DFT results

Formula  Symmetry  System  Functional  Remark  Result
(010)-oriented monoclinic Hg₅SeTe₄ surface  Cm, monoclinic  9.1 Å thick film  DFT (r2SCAN)  doubtful: the cells may differ in a second way, such as a distortion that only some of them made, so their differences needn't come from the stated change  average nearest-neighbour interatomic distance 2.723 angstrom; z_max − z_min of the slab's atomic positions 7.596 angstrom
monoclinic W₂SeTe₃  Cm, monoclinic  sheet, 4 ML  r2SCAN+rVV10  -  average nearest-neighbour interatomic distance 2.628 angstrom; geometric thickness (center to center of the outermost atoms) 24.77 angstrom; average interlayer distance d 7.031 angstrom
Hf3Mn2Pd  P4/mmm  (110) surface, 9.0 Å film  DFT (r2SCAN)  -  average nearest-neighbour interatomic distance 2.711 angstrom; z_max − z_min of the slab's atomic positions 7.680 angstrom; shortest nearest-neighbor distance 2.670 angstrom
(001)-oriented cubic NaMoF₆ surface  Fm3̄m, cubic  8.4 Å thick film  DFT (r2SCAN)  -  average nearest-neighbour interatomic distance 1.926 angstrom; z_max − z_min of the slab's atomic positions 8.069 angstrom; shortest nearest-neighbor distance 1.820 angstrom
(001)-oriented orthorhombic RbAu₂AsS₄ surface  I222, orthorhombic  8.6 Å thick film  hybrid DFT (HSE06)  -  average nearest-neighbour interatomic distance 2.386 angstrom; z_max − z_min of the slab's atomic positions 7.598 angstrom; shortest nearest-neighbor distance 2.191 angstrom
(010)-oriented monoclinic In₂MnZr₂S₆ surface  C2/m, monoclinic  10.9 Å thick film  hybrid DFT (HSE06)  not the ground state  average nearest-neighbour interatomic distance 2.557 angstrom; z_max − z_min of the slab's atomic positions 10.81 angstrom; shortest nearest-neighbor distance 2.391 angstrom
Fr3IrF6  Fm-3m  (110) surface, 6.8 Å film  hybrid DFT (HSE06)  -  average nearest-neighbour interatomic distance 2.289 angstrom; z_max − z_min of the slab's atomic positions 5.163 angstrom; shortest nearest-neighbor distance 1.993 angstrom
cubic PbS₂ (lead(IV) sulfide)  Pa3̄, cubic  (001) surface plane, 10.3 Å thick film  hybrid DFT (HSE06)  -  average nearest-neighbour interatomic distance 2.332 angstrom; z_max − z_min of the slab's atomic positions 7.523 angstrom; shortest nearest-neighbor distance 2.071 angstrom
(010)-oriented monoclinic InAlTe₃ surface  P2₁/c, monoclinic  4.1 Å thick film  DFT (r2SCAN)  -  average nearest-neighbour interatomic distance 2.578 angstrom; z_max − z_min of the slab's atomic positions 3.123 angstrom; shortest nearest-neighbor distance 2.539 angstrom
ScCr6Ge6  P6/mmm  (10-11) surface, 11.5 Å film  DFT (r2SCAN)  doubtful: the cells may be in different spin or electronic states, so their differences needn't come from the stated change  average nearest-neighbour interatomic distance 2.471 angstrom; z_max − z_min of the slab's atomic positions 10.49 angstrom; shortest nearest-neighbor distance 2.277 angstrom
(110)-oriented tetragonal Ir₂AuZn₃ surface  P4/mmm, tetragonal  8.7 Å thick film  DFT (r2SCAN)  -  average nearest-neighbour interatomic distance 2.587 angstrom; z_max − z_min of the slab's atomic positions 6.901 angstrom; shortest nearest-neighbor distance 2.523 angstrom
Zr₃NbBi  -  (001) film, approximately 11 Å thick, indexed in the ordered unit cell, with Sb on the outermost Bi sites  DFT (PBEsol)  -  average nearest-neighbour interatomic distance 2.924 angstrom; geometric thickness (center to center of the outermost atoms) 8.910 angstrom; minimum distance d_min from a substitution site to any atom in the rest of the slab 2.944 angstrom
(110)-oriented monoclinic Lu₂Zr₂O₇ surface  C2/m, monoclinic  16.3 Å thick film  hybrid DFT (HSE06)  -  average nearest-neighbour interatomic distance 2.001 angstrom; z_max − z_min of the slab's atomic positions 15.47 angstrom; shortest nearest-neighbor distance 1.928 angstrom
(100)-oriented tetragonal AgZnAsO₄ surface  I4̄, tetragonal  5.0 Å thick film  DFT (r2SCAN)  -  average nearest-neighbour interatomic distance 1.779 angstrom; z_max − z_min of the slab's atomic positions 3.896 angstrom; shortest nearest-neighbor distance 1.673 angstrom
(100)-oriented tetragonal SrIr₂In₂ surface  I4/mmm, tetragonal  6.7 Å thick film  DFT (r2SCAN)  -  average nearest-neighbour interatomic distance 2.686 angstrom; z_max − z_min of the slab's atomic positions 4.726 angstrom; shortest nearest-neighbor distance 2.407 angstrom
(110)-oriented monoclinic W₅Ag₂ surface  C2/m, monoclinic  8.7 Å thick film  DFT (r2SCAN)  -  average nearest-neighbour interatomic distance 2.589 angstrom; z_max − z_min of the slab's atomic positions 7.482 angstrom; shortest nearest-neighbor distance 2.456 angstrom
(100)-oriented orthorhombic Ti₅WGe₂Si₂ surface  Cmmm, orthorhombic  5.3 Å thick film  DFT (r2SCAN)  -  average nearest-neighbour interatomic distance 2.597 angstrom; z_max − z_min of the slab's atomic positions 4.084 angstrom; shortest nearest-neighbor distance 2.520 angstrom
WAl  -  (001) film, ≈11 Å thick, Al → Si substitution at the outermost Al sites  DFT (PBEsol)  -  average nearest-neighbour interatomic distance 2.632 angstrom; geometric thickness (center to center of the outermost atoms) 9.025 angstrom; minimum distance d_min from a substitution site to any atom in the rest of the slab 2.594 angstrom
RuRhCo  I4mm  (100) surface, 9.2 Å film  DFT (PBEsol)  -  average nearest-neighbour interatomic distance 2.473 angstrom; z_max − z_min of the slab's atomic positions 7.695 angstrom; shortest nearest-neighbor distance 2.406 angstrom
PdAgF₄  -  (100) film, t_film ≈ 11 Å, surface ∥ parent {110}_tet, Cl replacing the outermost F  DFT (PBEsol)  -  average nearest-neighbour interatomic distance 2.080 angstrom; geometric thickness (center to center of the outermost atoms) 10.50 angstrom; minimum distance d_min from a substitution site to any atom in the rest of the slab 2.272 angstrom
(100)-oriented tetragonal MgTiNi surface  P4/nmm, tetragonal  6.0 Å thick film  DFT (r2SCAN)  -  average nearest-neighbour interatomic distance 2.508 angstrom; z_max − z_min of the slab's atomic positions 4.660 angstrom; shortest nearest-neighbor distance 2.372 angstrom
TaIrZn2  F-43m  (110) surface, 10.9 Å film  DFT (r2SCAN)  -  average nearest-neighbour interatomic distance 2.587 angstrom; z_max − z_min of the slab's atomic positions 9.891 angstrom; shortest nearest-neighbor distance 2.533 angstrom
LaCoGe₂  -  (001) film, ≈8 Å thick, Co → Ni substitution at the outermost Co sites  DFT (PBEsol)  -  average nearest-neighbour interatomic distance 2.549 angstrom; geometric thickness (center to center of the outermost atoms) 6.428 angstrom; minimum distance d_min from a substitution site to any atom in the rest of the slab 2.353 angstrom
(001)-oriented monoclinic K₂SbBr₅ surface  C2, monoclinic  15.7 Å thick film  DFT (PBEsol)  -  average nearest-neighbour interatomic distance 2.840 angstrom; z_max − z_min of the slab's atomic positions 13.04 angstrom; shortest nearest-neighbor distance 2.639 angstrom
GaAlP2  R-3m  (11-20) surface, 5.8 Å film  hybrid DFT (HSE06)  -  average nearest-neighbour interatomic distance 2.271 angstrom; z_max − z_min of the slab's atomic positions 4.247 angstrom; shortest nearest-neighbor distance 2.171 angstrom
(100)-oriented orthorhombic In₂MnTeO₈ surface  Cmmm, orthorhombic  9.9 Å thick film  DFT (r2SCAN)  -  average nearest-neighbour interatomic distance 1.928 angstrom; z_max − z_min of the slab's atomic positions 9.673 angstrom; shortest nearest-neighbor distance 1.754 angstrom
(100)-oriented tetragonal YCoRuGe₂ surface  I4̄m2, tetragonal  6.1 Å thick film  DFT (PBEsol)  -  average nearest-neighbour interatomic distance 2.463 angstrom; z_max − z_min of the slab's atomic positions 4.297 angstrom; shortest nearest-neighbor distance 2.269 angstrom
monoclinic Pt₄S₃Se₅  Pm, monoclinic  sheet, 1 ML  HSE06+D3  -  average nearest-neighbour interatomic distance 2.421 angstrom; geometric thickness (center to center of the outermost atoms) 2.810 angstrom; unit cell dimension a 3.609 angstrom; b 12.51 angstrom
(001)-oriented monoclinic VSiO₃ surface  C2/c, monoclinic  7.4 Å thick film  DFT (r2SCAN)  not the ground state  average nearest-neighbour interatomic distance 1.704 angstrom; z_max − z_min of the slab's atomic positions 5.962 angstrom; shortest nearest-neighbor distance 1.595 angstrom
MnBiO₄  -  (110) film, approximately 8 Å thick, indexed in the ordered unit cell, with Se on the outermost O sites  DFT (PBEsol)  -  average nearest-neighbour interatomic distance 1.983 angstrom; geometric thickness (center to center of the outermost atoms) 9.334 angstrom; minimum distance d_min from a substitution site to any atom in the rest of the slab 2.391 angstrom
(100)-oriented tetragonal Y₃Ge₂ surface  P4/mbm, tetragonal  11.3 Å thick film  DFT (r2SCAN)  -  average nearest-neighbour interatomic distance 2.822 angstrom; z_max − z_min of the slab's atomic positions 9.925 angstrom; shortest nearest-neighbor distance 2.545 angstrom
YNi2Ge  -  (10-10) film, about 10 Å thick (on the ordered crystal's own axes), with Co for the outermost Ni  DFT (PBEsol)  -  average nearest-neighbour interatomic distance 2.447 angstrom; geometric thickness (center to center of the outermost atoms) 8.855 angstrom; minimum distance d_min from a substitution site to any atom in the rest of the slab 2.358 angstrom